First-principles data

r²SCAN run on Y₃Rh₂Ir₇ [R3̄m] finished: N(EF) including spin-orbit coupling = 0.87 per eV per atom, cohesive energy Ec including the spin-orbit interaction = 6.30 eV atom⁻¹
r²SCAN run on Ca₂Pt₆SiB [R3̄m] finished: N(EF) including spin-orbit coupling = 0.23 per eV per atom, cohesive energy Ec including the spin-orbit interaction = 5.42 eV atom⁻¹
r2SCAN+rVV10 run on Pb₂PuI₆ [C2/m] finished: N(EF) including spin-orbit coupling = 0.57 per eV per atom
r²SCAN run on Sc₆Mn₂Sn [Immm] finished: N(EF) including spin-orbit coupling = 0.89 per eV per atom
r²SCAN run on Ta₂WGe₆ [C222] finished: N(EF) including spin-orbit coupling = 0.26 per eV per atom
r2SCAN+rVV10 run on La₆Bi₃SbAs₂ [C2/m] finished: N(EF) including spin-orbit coupling = 0.14 per eV per atom
r²SCAN run on ThPtH [P2₁/m] finished: N(EF) including spin-orbit coupling = 0.40 per eV per atom
r²SCAN run on PdPtAgAl [P4mm] finished: N(EF) including spin-orbit coupling = 0.26 per eV per atom
r²SCAN run on Sc3CoAl3Sn2 [P-62m] finished: N(EF) including spin-orbit coupling = 0.33 per eV per atom
r²SCAN run on Yb2Co3Ga9 [Cmcm] finished: N(EF) including spin-orbit coupling = 1.08 per eV per atom
r²SCAN run on Ba₂Au₇Ga₂ [C2/m] finished: N(EF) including spin-orbit coupling = 0.32 per eV per atom
r²SCAN run on UMn2Si2 [I4/mmm] finished: N(EF) including spin-orbit coupling = 0.51 per eV per atom